{"formula": "4H-SiC", "case": "defect pair of a vanadium substitutional on Si and H in an interstitial position, Si(h) site, total magnetization 2 μ_B (q = 0) and 1 μ_B (q = -1), metastable structure at q = 0", "xc": "HSE06", "remark": "a lower electronic state was found; one vibration describes it poorly; such values missed their lab check", "Huang–Rhys factor S for relaxation in charge state 0 from the geometry of charge state -1": 19, "effective phonon energy ħΩ in charge state 0, along the 0/-1 configuration coordinate [meV]": 86, "Huang–Rhys factor S for relaxation in charge state -1 from the geometry of charge state 0": 16, "effective phonon energy ħΩ in charge state -1, along the 0/-1 configuration coordinate [meV]": 91}